First-principles data

Crystal & Symmetry & System & Theory & Distance from the Rh atom to its nearest neighbour, Si (charge +1) [Å] & Displacement of the Rh atom from the lattice site (charge +1) [Å] & Distance from the Rh atom to its nearest neighbour, Si (charge 0) [Å] & Displacement of the Rh atom from the lattice site (charge 0) [Å] & Distance from the Rh atom to its nearest neighbour, Si (charge -1) [Å] & Displacement of the Rh atom from the lattice site (charge -1) [Å] \\
\hline
4H-SiC & P6$_3$mc & substitutional Rh on the C site, Wyckoff 2a site, 4-fold coordinated by Si, mean neighbour distance 1.89 Å & DD-RSH-CAM & 2.19 & 0.37 & 2.20 & 0.47 & 2.21 & 0.56 \\